| crystal | symmetry | method | EPC constant λ at a p-type doping level of 0.05 holes/atom (r2SCAN) | r2SCAN logarithmically averaged phonon energy ħω_log at a doping of 0.05 holes per atom [meV] | r2SCAN-based critical temperature for superconductivity in anisotropic theory under p-type doping of 0.05 holes per atom [K] | r2SCAN superconducting transition temperature at a doping of 0.05 holes per atom [K] |
|---|---|---|---|---|---|---|
| CaGeTe$_{2}$ | #6 | r2SCAN | 0.999 | 4.3 | 3.5 | 3.3 |
| alpha-SnS | #62 | r2SCAN | 0.459 | 12.3 | 1.3 | 1.0 |